DFT results

LDA gives the mercury bismuth arsenide HgBiAs [P3m1, trigonal] a density of states within about 0.2 eV of the Fermi energy of 0.248 states/eV per atom and a Fermi velocity averaged over the Fermi surface of 7.358 10⁵ m/s.
SCAN+rVV10 gives intermetallic Ti2TaMo2 [R-3m, rhombohedral] a density of states within about 0.2 eV of the Fermi energy of 1.109 states/eV per atom.
LDA gives the (001) surface plane of intermetallic Ti6CoCu5 [C2/m, monoclinic] (18.9 Å film) a density of states within about 0.2 eV of the Fermi energy of 1.388 states/eV per atom, a spin polarization around the Fermi energy of 0.64 % and a largest single-site spin moment (m_max) of 0.212 μ_B.
r2SCAN gives the (001) surface plane of titanium zinc oxide Ti3Zn2O [P4_132, cubic] (6.7 Å film) a density of states within about 0.2 eV of the Fermi energy of 0.803 states/eV per atom.
PBEsol gives the (110) surface plane of intermetallic Zr2CrZn [P4/mmm, tetragonal] (4.6 Å film) a density of states within about 0.2 eV of the Fermi energy of 1.152 states/eV per atom, a spin polarization around the Fermi energy of -16.34 % and a largest single-site spin moment (m_max) of 1.091 μ_B.
WC predicts that the (100) surface of BaPd2InAl [P4/nmm] (6.8 Å film) has a density of states within about 0.2 eV of the Fermi energy of 0.548 states/eV per atom.
PBEsol predicts that the (101) surface plane of intermetallic MnCo5 [P4/mmm, tetragonal] (4.7 Å film) has a density of states within about 0.2 eV of the Fermi energy of 1.157 states/eV per atom, a spin polarization around the Fermi energy of -58.19 % and a largest single-site spin moment (m_max) of 3.331 μ_B.
HSE06 predicts that the (100) surface plane of intermetallic Zn7Al [I4/mmm, tetragonal] (7.7 Å film) has a density of states within about 0.2 eV of the Fermi energy of 0.323 states/eV per atom.
r2SCAN predicts that the yttrium osmium silicide YOs2Si2 [I4/mmm, tetragonal] has a density of states within about 0.2 eV of the Fermi energy of 0.551 states/eV per atom.
AM05 predicts that the (001) surface plane of scandium indium nitride Sc2InN [Cmcm, orthorhombic] (9.0 Å film) has a density of states within about 0.2 eV of the Fermi energy of 0.562 states/eV per atom.
HSE06 gives intermetallic Y3Ru2In [P4/mmm, tetragonal] a density of states within about 0.2 eV of the Fermi energy of 0.424 states/eV per atom.
r²SCAN+D4 gives the (100) surface of LaInO [P4/nmm] (6.1 Å film) (remark: doubtful) a density of states within about 0.2 eV of the Fermi energy of 0.494 states/eV per atom.
PBEsol predicts that a film, in (100) orientation, of intermetallic RuZn3 (about 7 Å thick, with Ag for the outermost Zn) has a density of states within about 0.2 eV of the Fermi energy of 0.677 states/eV per atom, a spin polarization around the Fermi energy of -5.55 % and a largest single-site spin moment (m_max) of 0.729 μ_B.
LDA gives the (110) surface of ZrTi2C3 [I4/mmm] (6.7 Å film) a density of states within about 0.2 eV of the Fermi energy of 0.222 states/eV per atom.
PBEsol predicts that the (010) surface plane of ordered Mg0.5Zn1.5Rh [P2_1/m, monoclinic] (8.1 Å film) has a density of states within about 0.2 eV of the Fermi energy of 0.475 states/eV per atom.
HSE06 gives the (010) surface plane of calcium platinum silicide CaPtSi [Pnma, orthorhombic] (4.3 Å film) a density of states within about 0.2 eV of the Fermi energy of 0.474 states/eV per atom.
HISS predicts that the (110) surface plane of intermetallic Sc5MnCu4 [P4/mmm, tetragonal] (4.5 Å film) has a density of states within about 0.2 eV of the Fermi energy of 0.557 states/eV per atom, a spin polarization around the Fermi energy of 16.40 % and a largest single-site spin moment (m_max) of 4.215 μ_B.
r²SCAN+rVV10 gives the (11-20) surface plane of intermetallic MoRhCo2 [P3m1, trigonal] (4.0 Å film) a density of states within about 0.2 eV of the Fermi energy of 0.818 states/eV per atom, a spin polarization around the Fermi energy of -28.78 % and a largest single-site spin moment (m_max) of 2.191 μ_B.
LDA predicts that the (101) surface plane of intermetallic RhPt4Al5 [P4/m, tetragonal] (8.5 Å film) has a density of states within about 0.2 eV of the Fermi energy of 0.376 states/eV per atom.
PBEsol gives a film, in (110) orientation, of Zr2AsN (about 8 Å thick ({100} on the underlying cubic axes), with P for the outermost As) (remark: doubtful) a density of states within about 0.2 eV of the Fermi energy of 0.492 states/eV per atom.
OFR2 gives a film, in (10-10) orientation, of intermetallic Cu7Zn2 (about 12 Å thick, with Ni for the outermost Cu) a density of states within about 0.2 eV of the Fermi energy of 0.425 states/eV per atom.
r²SCAN+D3(BJ)-ATM predicts that intermetallic Sc2AgGa2 [P4/mbm, tetragonal] has a density of states within about 0.2 eV of the Fermi energy of 0.598 states/eV per atom.
r2SCAN predicts that the (11-20) surface plane of intermetallic FeCoPtNi [R3m, rhombohedral] (3.9 Å film) has a density of states within about 0.2 eV of the Fermi energy of 0.760 states/eV per atom, a spin polarization around the Fermi energy of -56.33 % and a largest single-site spin moment (m_max) of 3.242 μ_B.
MS-B86bl gives the (101) surface of SrCa2Au3 [P4/mmm] (6.9 Å film) a density of states within about 0.2 eV of the Fermi energy of 0.512 states/eV per atom.